Calculated properties

rev-vdW-DF2 gives H₂ adsorbed on Al-terminated γ-TiAl(110) precovered with 13.9 N per nm² (supercell area of 1.37 nm²) (remark: the surface itself rearranges; the layer rearranges into a lower form than its reference; an adsorbed state may be short-lived; the layer has a lower arrangement that the search missed; may include a further rebuilding of the surface) an adsorption-induced work function change of -0.07 eV and a top harmonic vibrational frequency of the adsorbed species of 3779 cm^-1.